Computed values

cubic WMoMn<sub>4</sub> (#216) by r²SCAN => main component V<sub>zz</sub> of the EFG tensor at Mn 0.96 ×10²¹ V/m², Mn-site field-gradient asymmetry parameter 0.76, Mn quadrupolar coupling constant C<sub>Q</sub> (absolute value) 7.70 MHz, highest nuclear quadrupole resonance frequency of manganese 2.12 MHz
orthorhombic SrCu<sub>2</sub>OSe (#63) by r²SCAN => main component V<sub>zz</sub> of the EFG tensor at Sr 6.04 ×10²¹ V/m², Sr-site field-gradient asymmetry parameter 0.66, Sr quadrupolar coupling constant C<sub>Q</sub> (absolute value) 44.5 MHz, highest nuclear quadrupole resonance frequency of strontium 7.15 MHz, main component V<sub>zz</sub> of the EFG tensor at Cu -4.15 ×10²¹ V/m², Cu-site field-gradient asymmetry parameter 0.28
Ag3Br2Cl2 (P-1) by r²SCAN+rVV10 => main component V<sub>zz</sub> of the EFG tensor at Br 25.0 ×10²¹ V/m², Br-site field-gradient asymmetry parameter 0.60, Br quadrupolar coupling constant C<sub>Q</sub> (absolute value) 187 MHz, highest nuclear quadrupole resonance frequency of bromine 98.8 MHz, main component V<sub>zz</sub> of the EFG tensor at Cl 10.8 ×10²¹ V/m², Cl-site field-gradient asymmetry parameter 0.11
CdNiIO6 (P-31c) by r²SCAN => main component V<sub>zz</sub> of the EFG tensor at Cd -5.13 ×10²¹ V/m², Cd-site field-gradient asymmetry parameter 0.45, main component V<sub>zz</sub> of the EFG tensor at Ni -9.35 ×10²¹ V/m², Ni-site field-gradient asymmetry parameter 0.05, Ni quadrupolar coupling constant C<sub>Q</sub> (absolute value) 36.6 MHz, highest nuclear quadrupole resonance frequency of nickel 18.3 MHz
tetragonal BaRuAsF (#129) by r²SCAN => main component V<sub>zz</sub> of the EFG tensor at F 1.26 ×10²¹ V/m², F-site field-gradient asymmetry parameter 0.00
Rh2PdSi (P4/mmm) by r²SCAN => main component V<sub>zz</sub> of the EFG tensor at Rh 0.59 ×10²¹ V/m², Rh-site field-gradient asymmetry parameter 0.00, main component V<sub>zz</sub> of the EFG tensor at Pd 1.62 ×10²¹ V/m², Pd-site field-gradient asymmetry parameter 0.00, Pd quadrupolar coupling constant C<sub>Q</sub> (absolute value) 25.8 MHz, highest nuclear quadrupole resonance frequency of palladium 7.74 MHz
monoclinic Bi<sub>2</sub>(SeO<sub>4</sub>)(TeO<sub>3</sub>)<sub>2</sub> (#15) by r²SCAN => main component V<sub>zz</sub> of the EFG tensor at Bi -34.2 ×10²¹ V/m², Bi-site field-gradient asymmetry parameter 0.40, Bi quadrupolar coupling constant C<sub>Q</sub> (absolute value) 349 MHz, highest nuclear quadrupole resonance frequency of bismuth 57.5 MHz, main component V<sub>zz</sub> of the EFG tensor at Te -49.4 ×10²¹ V/m², Te-site field-gradient asymmetry parameter 0.17
tetragonal Ca<sub>2</sub>Rh<sub>5</sub>Ga<sub>2</sub>Si (#127) by r²SCAN => main component V<sub>zz</sub> of the EFG tensor at Ca 3.97 ×10²¹ V/m², Ca-site field-gradient asymmetry parameter 0.85, Ca quadrupolar coupling constant C<sub>Q</sub> (absolute value) 3.92 MHz, highest nuclear quadrupole resonance frequency of calcium 0.774 MHz, main component V<sub>zz</sub> of the EFG tensor at Ga 1.58 ×10²¹ V/m², Ga-site field-gradient asymmetry parameter 0.66
orthorhombic VNiGe (#62) by r²SCAN => main component V<sub>zz</sub> of the EFG tensor at V -1.34 ×10²¹ V/m², V-site field-gradient asymmetry parameter 0.00, V quadrupolar coupling constant C<sub>Q</sub> (absolute value) 1.69 MHz, highest nuclear quadrupole resonance frequency of vanadium 0.362 MHz, main component V<sub>zz</sub> of the EFG tensor at Ni -1.17 ×10²¹ V/m², Ni-site field-gradient asymmetry parameter 0.72
cubic Sr<sub>4</sub>ZnFe<sub>3</sub>O<sub>12</sub> (#229) by r²SCAN+U => main component V<sub>zz</sub> of the EFG tensor at Sr 0.05 ×10²¹ V/m², Sr-site field-gradient asymmetry parameter 0.00, Sr quadrupolar coupling constant C<sub>Q</sub> (absolute value) 0.356 MHz, highest nuclear quadrupole resonance frequency of strontium 0.059 MHz, main component V<sub>zz</sub> of the EFG tensor at Zn 0.00 ×10²¹ V/m², main component V<sub>zz</sub> of the EFG tensor at Fe -6.30 ×10²¹ V/m²
cubic Co<sub>3</sub>SnB (#221) by r²SCAN => main component V<sub>zz</sub> of the EFG tensor at Co -2.89 ×10²¹ V/m², Co-site field-gradient asymmetry parameter 0.00, Co quadrupolar coupling constant C<sub>Q</sub> (absolute value) 29.4 MHz, highest nuclear quadrupole resonance frequency of cobalt 6.30 MHz, main component V<sub>zz</sub> of the EFG tensor at Sn 0.00 ×10²¹ V/m², main component V<sub>zz</sub> of the EFG tensor at B 0.00 ×10²¹ V/m²
tetragonal Sc<sub>2</sub>MgIr<sub>4</sub>Al (#123) by r²SCAN => main component V<sub>zz</sub> of the EFG tensor at Mg 0.10 ×10²¹ V/m², Mg-site field-gradient asymmetry parameter 0.00, Mg quadrupolar coupling constant C<sub>Q</sub> (absolute value) 0.486 MHz, highest nuclear quadrupole resonance frequency of magnesium 0.146 MHz, main component V<sub>zz</sub> of the EFG tensor at Al -0.05 ×10²¹ V/m², Al-site field-gradient asymmetry parameter 0.00
US2I2 (C2/m) by r²SCAN+rVV10 => main component V<sub>zz</sub> of the EFG tensor at I -16.0 ×10²¹ V/m², I-site field-gradient asymmetry parameter 0.55, I quadrupolar coupling constant C<sub>Q</sub> (absolute value) 265 MHz, highest nuclear quadrupole resonance frequency of iodine 75.6 MHz
Ti2Ta2Nb3 (C2/m) by r²SCAN => main component V<sub>zz</sub> of the EFG tensor at Ti -0.58 ×10²¹ V/m², Ti-site field-gradient asymmetry parameter 0.88, Ti quadrupolar coupling constant C<sub>Q</sub> (absolute value) 3.49 MHz, highest nuclear quadrupole resonance frequency of titanium 0.685 MHz, main component V<sub>zz</sub> of the EFG tensor at Ta 11.0 ×10²¹ V/m², Ta-site field-gradient asymmetry parameter 0.45
orthorhombic MnCoAlSi (#47) by r²SCAN => main component V<sub>zz</sub> of the EFG tensor at Mn -0.56 ×10²¹ V/m², Mn-site field-gradient asymmetry parameter 0.71, Mn quadrupolar coupling constant C<sub>Q</sub> (absolute value) 4.45 MHz, highest nuclear quadrupole resonance frequency of manganese 1.24 MHz, main component V<sub>zz</sub> of the EFG tensor at Co -1.65 ×10²¹ V/m², Co-site field-gradient asymmetry parameter 0.25
Tl2Ba2CaCu2O8 (I4/mmm) by r²SCAN+U => main component V<sub>zz</sub> of the EFG tensor at Ca -1.21 ×10²¹ V/m², Ca-site field-gradient asymmetry parameter 0.00, Ca quadrupolar coupling constant C<sub>Q</sub> (absolute value) 1.19 MHz, highest nuclear quadrupole resonance frequency of calcium 0.255 MHz, main component V<sub>zz</sub> of the EFG tensor at Cu -3.35 ×10²¹ V/m², Cu-site field-gradient asymmetry parameter 0.00
trigonal NaCaCrCl<sub>6</sub> (#163) by r²SCAN+U+rVV10 => main component V<sub>zz</sub> of the EFG tensor at Na -0.013 ×10²¹ V/m², Na-site field-gradient asymmetry parameter 0.00, Na quadrupolar coupling constant C<sub>Q</sub> (absolute value) 0.033 MHz, highest nuclear quadrupole resonance frequency of sodium 0.016 MHz, main component V<sub>zz</sub> of the EFG tensor at Ca 1.41 ×10²¹ V/m², Ca-site field-gradient asymmetry parameter 0.00
tetragonal K<sub>2</sub>CrPN<sub>4</sub> (#82) by r²SCAN => main component V<sub>zz</sub> of the EFG tensor at N 2.33 ×10²¹ V/m², N-site field-gradient asymmetry parameter 0.38, N quadrupolar coupling constant C<sub>Q</sub> (absolute value) 1.15 MHz, highest nuclear quadrupole resonance frequency of nitrogen 0.971 MHz
Co₄PrB₄ (P4₂/n, #86) by r²SCAN => main component V<sub>zz</sub> of the EFG tensor at Co -2.24 ×10²¹ V/m², Co-site field-gradient asymmetry parameter 0.67, Co quadrupolar coupling constant C<sub>Q</sub> (absolute value) 22.7 MHz, highest nuclear quadrupole resonance frequency of cobalt 4.64 MHz, main component V<sub>zz</sub> of the EFG tensor at B 1.17 ×10²¹ V/m², B-site field-gradient asymmetry parameter 0.55
WNi2Pt6 (C2/m) by r²SCAN => main component V<sub>zz</sub> of the EFG tensor at W -5.23 ×10²¹ V/m², W-site field-gradient asymmetry parameter 0.88, main component V<sub>zz</sub> of the EFG tensor at Ni -2.84 ×10²¹ V/m², Ni-site field-gradient asymmetry parameter 0.03, Ni quadrupolar coupling constant C<sub>Q</sub> (absolute value) 11.1 MHz, highest nuclear quadrupole resonance frequency of nickel 5.57 MHz
Mn6VO12 (R-3) by r²SCAN+U => main component V<sub>zz</sub> of the EFG tensor at Mn 1.41 ×10²¹ V/m², Mn-site field-gradient asymmetry parameter 0.61, Mn quadrupolar coupling constant C<sub>Q</sub> (absolute value) 11.2 MHz, highest nuclear quadrupole resonance frequency of manganese 3.16 MHz, main component V<sub>zz</sub> of the EFG tensor at V 0.62 ×10²¹ V/m², V-site field-gradient asymmetry parameter 0.00
La2Au3Ga2 (Cmcm) by r²SCAN => main component V<sub>zz</sub> of the EFG tensor at Ga 5.87 ×10²¹ V/m², Ga-site field-gradient asymmetry parameter 0.27, Ga quadrupolar coupling constant C<sub>Q</sub> (absolute value) 24.3 MHz, highest nuclear quadrupole resonance frequency of gallium 12.3 MHz
monoclinic LaPuNI<sub>2</sub>Br (#12) by r²SCAN+rVV10 => main component V<sub>zz</sub> of the EFG tensor at La -8.26 ×10²¹ V/m², La-site field-gradient asymmetry parameter 0.97, La quadrupolar coupling constant C<sub>Q</sub> (absolute value) 41.2 MHz, highest nuclear quadrupole resonance frequency of lanthanum 7.93 MHz, main component V<sub>zz</sub> of the EFG tensor at N 2.03 ×10²¹ V/m², N-site field-gradient asymmetry parameter 0.86
monoclinic CrF<sub>2</sub> (#14) by r²SCAN+U => main component V<sub>zz</sub> of the EFG tensor at Cr -3.27 ×10²¹ V/m², Cr-site field-gradient asymmetry parameter 0.04, Cr quadrupolar coupling constant C<sub>Q</sub> (absolute value) 11.9 MHz, highest nuclear quadrupole resonance frequency of chromium 5.93 MHz, main component V<sub>zz</sub> of the EFG tensor at F 6.87 ×10²¹ V/m², F-site field-gradient asymmetry parameter 0.94